Q: What does SevenNet-l3i5 (machine-learned potential) give for Co2PtPd [P4/mmm]?
A: The C44 is 99.48 GPa, the VRH Poisson's ratio is 0.317, the vL (polycrystal) is 4.778 km/s, the speed of sound (shear waves, polycrystal) is 2.476 km/s and the elastic Debye temperature θD is 346.4 K.

Task: estimate the PET-MAD-S 1.6+D3(BJ) (machine-learned potential) result for Sn2TiZr2Se10 [P3m1].
Answer: C44 9.74 GPa and VRH Poisson's ratio 0.253

Q: What does r²SCAN give for AISe (AgInSe2) [R-3m]?
A: The C44 is -32.14 GPa.

Task: estimate the MACE-MPA-0 (machine-learned potential) result for Sn5Ge2C3 [R3m].
Answer: C44 5.77 GPa, VRH Poisson's ratio 0.409, vL (polycrystal) 3.555 km/s, speed of sound (shear waves, polycrystal) 1.392 km/s and elastic Debye temperature θD 169.7 K